First-principles data

MgAg2SnTe3Se (space group Ama2, No. 40) / PBE0 (remark: doubtful: it includes the strain energy of another functional's geometry) / total energy with respect to the Cm configuration with 50% unlike-atom pairs 3.485 meV/atom
Si2GeC3 (space group Cm, No. 8) / GAM (remark: doubtful: it includes the strain energy of another functional's geometry) / total energy with respect to the Cm configuration with 50% unlike-atom pairs 11.92 meV/atom
ordered Ga0.375Al0.625As (space group P1, No. 1) / PET-MAD-S 1.6 (machine-learned potential) / total energy with respect to the Cm configuration with 50% unlike-atom pairs 0.362 meV/atom
ordered SnS0.5Se1.5 (space group C2/m, No. 12), ordering with C2/m symmetry, 39% of pairs unlike / rVV10 / total energy with respect to the Cm configuration with 50% unlike-atom pairs -0.529 meV/atom
Cu2ZnGeTe3Se (space group P1, No. 1), ordering with P1 symmetry, 42% of pairs unlike / HSE12s (remark: doubtful: it includes the strain energy of another functional's geometry) / total energy with respect to the Cm configuration with 50% unlike-atom pairs 2.658 meV/atom
Ag2HgGeSeTe3 (space group P1) / PBEsol (remark: doubtful: a label or description may not fit the structure that was computed) / total energy with respect to the Cm configuration with 50% unlike-atom pairs 0.189 meV/atom
In4TeSeS2 (space group P1, No. 1) / PBEsol+D3(BJ) (remark: doubtful: it includes the strain energy of another functional's geometry) / total energy with respect to the Cm configuration with 50% unlike-atom pairs -2.491 meV/atom
ordered SnSe0.25S0.75 (space group P-1, No. 2) / PET-MAD-S 1.6 (machine-learned potential) (remark: doubtful: it includes the strain energy of another functional's geometry) / total energy with respect to the Cm configuration with 50% unlike-atom pairs -0.222 meV/atom
Ag2CdSiSeTe3 (space group Aem2, No. 39), ordering with Cm symmetry, 42% of pairs unlike / PBEsol / total energy with respect to the Cm configuration with 50% unlike-atom pairs 0.883 meV/atom